DFT results

r²SCAN run on Mg8Mn (space group I4/mmm) finished: saturation magnetisation μ_0M_s = 0.25 T, electron spin polarisation at εF = -12 %
r²SCAN run on monoclinic Sr3ReO6 (space group P21/c) finished: saturation magnetisation μ_0M_s = 0.079 T, electron spin polarisation at εF = 100 %
r²SCAN run on orthorhombic Sc8IrAl2 (space group Immm) finished: saturation magnetisation μ_0M_s = 0.17 T, electron spin polarisation at εF = 32 %
r2SCAN+rVV10 run on rhombohedral Tl3PbU3Se8 (space group R-3m) finished: saturation magnetisation μ_0M_s = 0.17 T, electron spin polarisation at εF = 100 %
r²SCAN run on Hf5TaCo6 (space group Immm) finished: saturation magnetisation μ_0M_s = 0.42 T, electron spin polarisation at εF = 68 %
r²SCAN run on tetragonal Ba9Sr2Ca (space group P4/mmm) finished: saturation magnetisation μ_0M_s = 0.010 T, electron spin polarisation at εF = 22 %
r2SCAN+rVV10 run on hexagonal Ba3SnN (space group P63/mmc) finished: saturation magnetisation μ_0M_s = 0.055 T, electron spin polarisation at εF = -48 %
r²SCAN run on cubic MnCu2Zn (space group Fm-3m) finished: saturation magnetisation μ_0M_s = 0.90 T, electron spin polarisation at εF = -30 %
r2SCAN+rVV10 run on Tl2CeNpSe4 (space group P2/m) finished: saturation magnetisation μ_0M_s = 0.048 T
r²SCAN run on triclinic Ni7Pt5 (space group P1) finished: saturation magnetisation μ_0M_s = 0.58 T, electron spin polarisation at εF = -58 %
r²SCAN run on monoclinic SrCuOsO5 (space group C2/c) finished: saturation magnetisation μ_0M_s = 0.11 T, electron spin polarisation at εF = 91 %
r²SCAN run on tetragonal Li2PuCl6 (space group P42/mnm) finished: saturation magnetisation μ_0M_s = 0.21 T